DFT results

Compound & System & Functional & Remark & Quadrupole coupling C_Q of ¹⁷O [MHz] & Field-gradient asymmetry η \\
\hline
amorphous InGaZnO₄ quenched at 270 K/ps & O atom (bonded to 2 Ga and 1 Zn; 2.64 Å from the defect) at an O vacancy holding one H (charge +1; as H on metal; the missing O was bonded to 2 In and 1 Ga; nearest metals Ga at 1.5 Å, In at 2.2 Å, In at 2.7 Å, Ga at 3.5 Å and Ga at 3.6 Å) & r²SCAN & such values missed their lab check; a learned potential made the glass & 5.59 & 0.64 \\